Calculated properties

Task: estimate the DFT-PBEsol result for orthorhombic OsB$_{2}$.
Answer: E$_{form}$ -0.2 eV/atom

Task: estimate the DFT-PBEsol result for Ru$_{9}$NbTa$_{2}$ in Cmmm, no. 65.
Answer: E$_{form}$ -0.2 eV/atom

In experiments on ZrO2 (phase not stated), the formation enthalpy is -1100.6 kJ/mol (298 K).
Task: estimate the DFT-PBEsol result for cotunnite-type ZrO2 in Pnma.
Answer: E$_{form}$ -3.5 eV/atom

Q: What does PET-OMAD-S (machine-learned potential) give for SnPbSeTe in R3m, no. 160?
A: The E$_{form}$ is -0.4 eV/atom.

Q: What does PET-OMat-S (machine-learned potential) give for GeSb$_{2}$Se$_{2}$Te$_{2}$ in R3m, no. 160 (remark: doubtful: it includes the strain energy of another functional's geometry)?
A: The E$_{form}$ is -0.1 eV/atom.

Task: estimate the DFT-PBEsol result for BiLuLi$_{2}$S$_{4}$ in C2/m, no. 12.
Answer: E$_{form}$ -1.3 eV/atom

Q: What does MACE-MPA-0 (machine-learned potential) give for Ge$_{2}$RhVTe$_{6}$ in R3, no. 146 (remark: doubtful: it includes the strain energy of another functional's geometry)?
A: The E$_{form}$ is -0.2 eV/atom.

Task: estimate the DFT-PBEsol result for In$_{4}$Cu in Ccce, no. 68.
Answer: E$_{form}$ 0.0 eV/atom

Q: What does r2SCAN+D3(BJ) give for a sheet of ordered In$_{0.5}$Ga$_{0.5}$S$_{0.5}$Se$_{0.5}$ in P6$_{3}$mc, no. 186 (1L nanosheet) (remark: doubtful: it includes the strain energy of another functional's geometry)?
A: The E$_{form}$ is -0.6 eV/atom.

Q: What does MACE-MPA-0 (machine-learned potential) give for AlNbN2 in R-3m?
A: The E$_{form}$ is -1.0 eV/atom.

Q: What does PET-OMat-S (machine-learned potential) give for ordered Cd$_{0.2}$Mg$_{0.6}$Zn$_{0.2}$Te in Pm, no. 6?
A: The E$_{form}$ is -0.7 eV/atom.

Q: What does DFT-PBEsol give for FeSc$_{6}$Sb$_{2}$ in P$\bar{6}$2m, no. 189?
A: The E$_{form}$ is -0.6 eV/atom.

Task: estimate the PET-OMAD-S (machine-learned potential) result for Pt$_{2}$Nb in Immm, no. 71.
Answer: E$_{form}$ -0.7 eV/atom

Task: estimate the DFT-PBE result for Zn$_{2}$PdPt in Pmmm, no. 47 (remark: doubtful: it includes the strain energy of another functional's geometry).
Answer: E$_{form}$ -0.5 eV/atom

Q: What does DFT-PBE give for MgNiF4 in Cmmm?
A: The E$_{form}$ is -2.6 eV/atom.

Q: What does DFT-PBE give for Al$_{3}$Ni$_{3}$ZrHf$_{2}$ in Amm2, no. 38 (remark: doubtful: it includes the strain energy of another functional's geometry)?
A: The E$_{form}$ is -0.6 eV/atom.